Simulation summary

We ran r2SCAN+rVV10 on Cd substituting for V in Ca3VN3 (space group Cmcm) (1 in 4) and found that its M_tot per cell is 1 μ_B and its largest single-site spin moment (m_max) is 0.364 μ_B. We ran DFT-r2SCAN on Mn at the Li position (Mn_{Li}) in HgLiCsTe₂ (space group I4̄m2, no. 119) (on 1 of 5 sublattice sites) (remark: doubtful: the moment doesn't fit the electron count, so bands are partly filled on this k-mesh) and found that its M_tot per cell is 5.111 μ_B and its largest single-site spin moment (m_max) is 4.517 μ_B. We ran DFT-PBEsol on a neutral Cd interstitial in Cd3SSe2 (space group P63mc) (48-atom cell) (remark: doubtful) and found that its M_tot per cell is 0.211 μ_B and its largest single-site spin moment (m_max) is 0.055 μ_B. We ran DFT-r2SCAN on Ag at the Cd position (Ag_{Cd}) (site 2 of 2) in ordered Cd₀.₂₅Zn₀.₇₅O (space group Pm, no. 6) (on 1 of 4 sublattice sites) and found that its M_tot per cell is 1 μ_B and its largest single-site spin moment (m_max) is 0.285 μ_B. We ran TM on Zr at the Cd position (Zr_{Cd}) in CdTe (on 1 of 16 sublattice sites) (remark: doubtful: the moment doesn't fit the electron count, so bands are partly filled on this k-mesh) and found that its M_tot per cell is 1.749 μ_B and its largest single-site spin moment (m_max) is 0.980 μ_B. When Mn at the W position (Mn_{W}) in 2H-WS₂ (space group P6₃/mmc, no. 194) (on 1 of 8 sublattice sites) is calculated with HSE06+D3(BJ), the M_tot per cell is 1 μ_B and the largest single-site spin moment (m_max) is 2.670 μ_B. We ran DFT-PBEsol on Rh at the Pt position (Rh_{Pt}) in PtFr₂H₂ (space group I4/mmm, no. 139) (on 1 of 5 sublattice sites) and found that its M_tot per cell is 1 μ_B and its largest single-site spin moment (m_max) is 0.420 μ_B. When Sn substituting for Bi in Ba2ScBiO6 (space group Fm-3m) (1 in 4) is calculated with DFT-HSE06 (remark: doubtful), the M_tot per cell is 1 μ_B. We ran vdW-DF-cx on Li substituting for Mg in MgLa2SiO6 (space group I4/m) (1 in 4) (remark: doubtful) and found that its M_tot per cell is 0.001 μ_B and its largest single-site spin moment (m_max) is 0.000 μ_B. When vanadium at the Hf position in HfBa₂Te₄ (space group P2₁/m, no. 11) (on 1 of 4 sublattice sites) is calculated with r2SCAN+rVV10, the M_tot per cell is 1 μ_B and the largest single-site spin moment (m_max) is 1.224 μ_B. When a neutral B interstitial (Bᵢ) in Pd₁₂FeTi₃ (space group P6̄m2, no. 187) (calculated in a cell of 48 atoms) is calculated with r2SCAN+rVV10 (remark: doubtful), the M_tot per cell is 13.3 μ_B. When Ga at the Ge position (Ga_{Ge}) in ordered Ge₀.₅Si₂Sn₀.₅C₂ (space group I4̄, no. 82) (on 1 of 4 sublattice sites) is calculated with PBEsol+D3(BJ) (remark: doubtful: the moment doesn't fit the electron count, so bands are partly filled on this k-mesh), the M_tot per cell is 0.816 μ_B and the largest single-site spin moment (m_max) is 0.085 μ_B.